compound & symmetry & case & functional & cell volume per atom [Å3/atom] \\
\hline
W3MoSe8 & P-6m2 & - & PBE+D3(BJ) & 20 \\
tetragonal W$_{3}$MoO$_{12}$ & #75 & +1% uniaxial strain along [001] & SevenNet-0 (machine-learned potential) & 14 \\